First-principles data

Crystal & Space group & System & Theory & Remark & Result \\
\hline
chalcopyrite copper aluminum telluride & - & uniaxially strained by -2.25% along [001] & DFT-PBEsol & - & orientationally averaged effective hole mass (harmonic average) 0.235 m₀; E$_{strain}$ 1.874 meV atom⁻¹; uniaxial stress (tension positive) -0.951 GPa \\
wurtzite AlAs & P63mc & +2% uniaxial strain along [0001] & AM05 & - & orientationally averaged effective hole mass (harmonic average) 0.274 m₀ \\
C$_2$Cl$_4$N$_3$P & Cmcm & at 2 GPa & rVV10 & - & orientationally averaged effective hole mass (harmonic average) 1.481 m₀ \\
CsK$_2$TlCl$_4$ & P2/m & biaxially strained by +1% in the (010) plane & DFT-PBEsol & - & orientationally averaged effective hole mass (harmonic average) 1.772 m₀; 50th-percentile optical transition energy 8.602 eV; E$_{strain}$ 0.507 meV atom⁻¹; average in-plane stress (tensile positive) 0.296 GPa \\
Al4InP2Sb3 & Imm2 & - & DFT (r2SCAN) & - & orientationally averaged effective hole mass (harmonic average) 0.232 m₀ \\
BAlN$_2$ & Pca2$_1$ & biaxially strained by -1.5% in the (001) plane & DFT (r2SCAN) & - & orientationally averaged effective hole mass (harmonic average) 0.628 m₀; E$_{strain}$ 7.536 meV atom⁻¹; average in-plane stress (tensile positive) -10.15 GPa \\
Tl$_2$NbO$_3$F & I4mm & - & SCAN+rVV10 & - & orientationally averaged effective hole mass (harmonic average) 1.681 m₀ \\
Te2Se & P63mc & +3% uniaxial strain along [0001], other dimensions held & DFT (LDA) & doubtful & orientationally averaged effective hole mass (harmonic average) 0.362 m₀ \\
MgZrTe$_2$ & P6$_3$/mmc & at 2 GPa & MS2 & doubtful: the gap is so narrow that the bands may be inverted & orientationally averaged effective hole mass (harmonic average) 0.612 m₀ \\
ordered Na$_{0.5}$Li$_{0.5}$PbCl$_3$ & R3 & at the lattice parameters of NaLiSn$_2$Cl$_6$ & DFT-PBEsol & - & orientationally averaged effective hole mass (harmonic average) 2.110 m₀; Voigt–Reuss–Hill shear modulus 7.97 GPa; E$_{VRH}$ 21.25 GPa; elastic constant C$_{11}$ 33.85 GPa; elastic constant C$_{12}$ 20.67 GPa \\
rubidium calcium hydride & Pm$\bar{3}$m & biaxially strained by +2.4% in the (001) plane & HSE03 & doubtful & orientationally averaged effective hole mass (harmonic average) 1.931 m₀ \\
C$_{14}$H$_{14}$F$_2$N$_2$OZn & P$\bar{1}$ & - & DFT (LDA) & doubtful & orientationally averaged effective hole mass (harmonic average) 1.899 m₀ \\